We ran DFT-r2SCAN on VFe₆Al (space group P4/mmm, No. 123) and found that its formation energy is -0.14 eV/atom. We ran DFT-r2SCAN on Ba₂CuF₆ (space group I4/mmm, No. 139) and found that its gap slope with pressure is -11.3 meV/GPa, its calculated gap slope with log volume is 0.76 eV, its calculated least direct gap slope with log volume is 0.44 eV, its log moment slope with log volume is 0.02 and its hydrostatic bulk modulus is 67.3 GPa. When Lu2Se3 (space group Fddd) is calculated with r²SCAN+rVV10, the formation energy is -2.10 eV/atom. When NaIn₃S₅ (space group Pbam, No. 55) is calculated with DFT-r2SCAN, the nearest neighbours (In–S) is 2.52 Å and the nearest neighbours (Na–S) is 2.85 Å. When RbLaBeSe₃ (space group Cmcm, No. 63) is calculated with r²SCAN+rVV10, the formation energy is -1.63 eV/atom. We ran DFT-r2SCAN on NaPa₂WO₈ (space group Cmmm, No. 65) and found that its magnetisation is 0.069 T. We ran DFT-r2SCAN on W₂CrRh₉ (space group P4/mmm, No. 123) and found that its formation energy is -0.22 eV/atom. When YRhH₆ (space group R-3m, No. 166) is calculated with DFT-HSE06, the calculated least direct gap is 2.96 eV and the calculated band gap with spin-orbit coupling is 1.82 eV. When MnTaS₄ (space group Pmn2₁, No. 31) is calculated with r²SCAN+rVV10, the magnetisation is 0.30 T and the spin polarisation at Fermi level is 5 %. We ran r²SCAN+rVV10 on La₃AlC₃ (space group Pmma, No. 51) and found that its electrons per atom (filled shells, La 5d) is 2.0, its band centre from the Fermi level (filled shells, La 5d) is -2.39 eV, its electrons per atom (filled shells, La 4f) is 0.2, its band centre from the Fermi level (filled shells, La 4f) is -2.03 eV, its electrons per atom (filled shells, Al 3p) is 2.0 and its band centre from the Fermi level (filled shells, Al 3p) is -1.83 eV. We ran DFT-r2SCAN on Pt₃Cu₇ (space group C2/m, No. 12) and found that its elastic constant (C11) is 293 GPa, its elastic constant (C12) is 166 GPa, its elastic constant (C13) is 124 GPa, its elastic constant (C22) is 247 GPa, its elastic constant (C23) is 172 GPa and its elastic constant (C33) is 291 GPa. We ran r²SCAN + SOC on C₇H₁₃BF₃N (space group P2₁/m, No. 11) and found that its valence spin splitting is 0.00 meV, its valence spin splitting coefficient α is 0.00 eV Å, its conduction spin splitting is 0.00 meV and its conduction spin splitting coefficient α is 0.00 eV Å. When Ti(SO₄)₂ (space group R3, No. 146) is calculated with DFT-HSE06, the calculated band gap is 3.96 eV. When MnPdO₆ (space group P1, No. 1) is calculated with r²SCAN+rVV10, the formation energy is -0.41 eV/atom. When Co₂PaO₄ (space group Imma, No. 74) is calculated with r²SCAN+U, the calculated band gap is 0.87 eV. When Na₂UCl₆ (space group P4₂/mnm, No. 136) is calculated with r²SCAN+U shifted to the HSE06 gap, the refractive index at long wavelengths is 1.68, the electronic permittivity is 2.82, the refractive index at 589 nm is 1.71, the birefringence at long wavelengths is 0.023, the birefringence at 589 nm is 0.024 and the Abbe number is 34. We ran r²SCAN+rVV10 on SrEuCl4 (space group P4/mmm) and found that its nearest neighbours (Eu–Cl) is 2.99 Å and its nearest neighbours (Sr–Cl) is 3.00 Å. We ran DFT-r2SCAN on Bi₂TaO₅F (space group Pca2₁, No. 29) and found that its energy above hull is 0.0 meV/atom, its cohesive energy is 5.33 eV/atom, its density is 9.47 g/cm³ and its formation energy with spin-orbit coupling is -2.157 eV/atom. We ran r²SCAN+U shifted to the HSE06 gap on RbGaUCl₆ (space group P-31c, No. 163) and found that its refractive index at 589 nm (across c) is 1.75 and its refractive index at 589 nm (along c) is 1.69. We ran DFT-r2SCAN on Sc₁₀Ga₃Sb₃ (space group P-62m, No. 189) and found that its elastic constant (C11) is 175 GPa, its elastic constant (C12) is 54.2 GPa, its elastic constant (C13) is 34.1 GPa, its elastic constant (C33) is 134 GPa and its elastic constant (C44) is 55.6 GPa. When ZrTa₁₄W (space group Cmmm, No. 65) is calculated with DFT-r2SCAN, the formation energy is 0.03 eV/atom. We ran DFT-r2SCAN on BaNi₂Sn₂ (space group C2/m, No. 12) and found that its quadrupole coupling size (Ni) is 8.49 MHz, its highest NQR line (Ni) is 4.79 MHz, its field gradient Vzz (Sn) is 17.3 ×10²¹ V/m² and its field gradient's asymmetry (Sn) is 0.11. When Ba₃NpN₄ (space group Pmn2₁, No. 31) is calculated with DFT-r2SCAN, the mean Bader basin volume (Ba) is 25.5 Å³, the mean Bader basin volume (Np) is 18.5 Å³ and the mean Bader basin volume (N) is 17.5 Å³. We ran DFT-r2SCAN on SrCuCrSe₃ (space group P2₁/m, No. 11) and found that its calculated least direct gap slope with log volume is -1.55 eV, its log moment slope with log volume is 0.38 and its hydrostatic bulk modulus is 53.5 GPa. When Zr₃RhPdAuZn₃ (space group P-6, No. 174) is calculated with DFT-r2SCAN, the unscreened plasma energy of free electrons is 3.16 eV, the least unscreened plasma energy over polarisations is 2.36 eV, the lowest plasmon is 13.46 eV, the sunlight absorbed by an opaque piece is 41 %, the daylight through a 10 nm film is 18 % and the width of hyperbolic range is 0.00 eV. We ran r²SCAN+U on Co2Fe3Cr(PO4)6 (space group R3) and found that its volume is 11.9 Å³/atom. When Ca₂Cu₂Al₃ (space group C2/m, No. 12) is calculated with DFT-r2SCAN, the mean Bader charge (Ca) is 1.32 e, the mean Bader charge (Cu) is -1.92 e and the mean Bader charge (Al) is 0.41 e. We ran r²SCAN + SOC on ScGa(BO3)2 (space group R-3) and found that its valence spin splitting is 0.00 meV, its valence spin splitting coefficient α is 0.00 eV Å, its conduction spin splitting is 0.00 meV and its conduction spin splitting coefficient α is 0.00 eV Å. We ran r²SCAN+rVV10 on La6Bi3TeSe2 (space group C2/m) and found that its mean Bader basin volume (La) is 24.7 Å³, its mean Bader basin volume (Bi) is 45.2 Å³, its mean Bader basin volume (Te) is 42.1 Å³ and its mean Bader basin volume (Se) is 35.7 Å³. When CrHfN₂ (space group I4₁/amd, No. 141) is calculated with DFT-r2SCAN, the unscreened plasma energy of free electrons is 5.69 eV, the least unscreened plasma energy over polarisations is 4.16 eV, the lowest plasmon is 2.33 eV, the width of clear window above plasmon is 0.00 eV, the plasmonic quality −ε1/ε2 at 633 nm is 0.47 and the sunlight absorbed by an opaque piece is 43 %. We ran DFT-r2SCAN on VNi₉Al₂ (space group P4/mmm, No. 123) and found that its volume is 10.9 Å³/atom. We ran r²SCAN+rVV10 on Ga₂ZrF₆ (space group C2/m, No. 12) and found that its electron mass within layers is 0.63 m_e, its electron density of states mass is 1.3 m_e, its effective density of conduction states at 300 K is 3.7e+19 per cm³, its distance to the next conduction band is 0.68 eV, its hole mass is 0.70 m_e and its hole mass within layers is 0.47 m_e.